{"formula": "trigonal Sn₂WS₅Se", "sg": "P3m1, no. 156", "xc": "LDA", "calculated E_gap [eV]": 0.00}
{"formula": "rhombohedral InAl₄PAs₄", "sg": "R3m, no. 160", "case": "+0.75% strain applied along the [0001] axis", "xc": "HSE06", "calculated E_gap [eV]": 1.47}